DFT results

Pd3Sb2 (Ibam) | r2SCAN | average DOS within approximately ±0.4 eV of the Fermi level 0.371 states/eV per atom
Ba₂Pd₆AlB (C2/m, No. 12) | PBEsol | average DOS within approximately ±0.4 eV of the Fermi level 0.383 states/eV per atom